crystal & case & functional & remark & result \\
\hline
amorphous GaZnO_x (Ga/Zn = 5/1) & O atom (bonded to 2 Ga and 2 Zn; 2.63 Å from the defect) at an O vacancy with one H 2.4 Å away (charge -1; as H on metal; the missing O was bonded to 2 Ga and 1 Zn; the metals nearest to the vacant site are Ga at 1.5 Å, Zn at 1.7 Å, Ga at 2.1 Å, Ga at 2.6 Å and Ga at 2.9 Å) & HSE06 on r2SCAN geometries & such values missed their lab check; a learned potential made the glass; metals trap two of the electrons & C_Q (e²qQ/h) of ¹⁷O -3.68 MHz \\
amorphous In-Ga-Zn oxide (In:Ga:Zn = 3:2:1) & O atom (bonded to 1 In, 1 Ga and 1 Zn; 3.42 Å from the defect) at interstitial H (charge -1; as H on metal; nearest metals Zn at 1.8 Å, In at 1.9 Å, Ga at 2.6 Å, Ga at 3.0 Å and In at 3.0 Å) & LAK on r2SCAN geometries & such values missed their lab check; a learned potential made the glass; usually not the lowest form at this charge & C_Q (e²qQ/h) of ¹⁷O 4.86 MHz \\
amorphous InGaO_x (In/Ga = 1/1) & O atom (bonded to 4 In at 2.07 to 2.25 Å), defect-free, quenched sample 8 & r2SCAN with semicore states & such values missed their lab check; a learned potential made the glass; the sign means little, as η is near 1 & C_Q (e²qQ/h) of ¹⁷O 2.61 MHz \\
amorphous In-Ga oxide (In:Ga = 3:1) & O atom (bonded to 4 In at 2.08 to 2.52 Å), defect-free, quenched sample 7 & r2SCAN with semicore states & such values missed their lab check; a learned potential made the glass & C_Q (e²qQ/h) of ¹⁷O 3.37 MHz \\
amorphous In-Ga-Zn-O (In:Ga:Zn = 4:1:1) & O atom (bonded to 3 In; 3.67 Å from the defect) at interstitial H (charge -1; as H on metal; nearest metals Ga at 1.6 Å, In at 2.0 Å, In at 3.1 Å, In at 3.3 Å and In at 3.4 Å) & r²SCAN & such values missed their lab check; a learned potential made the glass; usually not the lowest form at this charge; includes a lasting rearrangement of the glass & C_Q (e²qQ/h) of ¹⁷O 5.10 MHz; electric field gradient asymmetry parameter 0.49 \\
amorphous GaZnO_x (Ga/Zn = 2/1) & O atom (bonded to 2 Ga and 1 Zn at 1.85 to 1.96 Å), defect-free, quenched sample 4 & r2SCAN with semicore states & such values missed their lab check; a learned potential made the glass & C_Q (e²qQ/h) of ¹⁷O 5.20 MHz \\
amorphous InZnO_x (In/Zn = 2/1) & O atom (bonded to 3 In and 1 Zn; 3.99 Å from the defect) at an O vacancy holding two H (charge +2; as one H on metal and a hydroxyl; the missing O was bonded to 2 In and 2 Zn; nearest metals Zn at 2.2 Å, In at 2.2 Å, Zn at 2.3 Å, In at 2.6 Å and In at 2.9 Å) & HSE06 on r2SCAN geometries & such values missed their lab check; a learned potential made the glass; includes a lasting rearrangement of the glass & C_Q (e²qQ/h) of ¹⁷O -0.88 MHz \\
amorphous In-Ga-Zn-O (In:Ga:Zn = 2:3:1) & O atom (bonded to 1 In and 2 Ga at 1.88 to 2.15 Å), defect-free, quenched sample 8 & r2SCAN with semicore states & such values missed their lab check; a learned potential made the glass & C_Q (e²qQ/h) of ¹⁷O 5.47 MHz \\